1. shorted FeCAP made of (001)-oriented Pca21 Hf0.5Zr0.5O2 and (111)-oriented, titanium-terminated TiN electrodes, 8 cation planes thick, ordered alloy, rock-salt TiN strained to fit the film, abrupt single-domain model, polarization counted from cubic fluorite, planes counted from the interface that the polarization points away from: r2SCAN+rVV10 (remark: not checked against measurements; the film became distorted at an interface) Fermi-level density of states of cation layer 1 0.24 per eV per cation, Fermi-level density of states of cation layer 2 0.014 per eV per cation, Fermi-level density of states of cation layer 3 0.0020 per eV per cation, Fermi-level density of states of cation layer 4 0.00033 per eV per cation, Fermi-level density of states of cation layer 5 0.0012 per eV per cation, Fermi-level density of states of cation layer 6 0.015 per eV per cation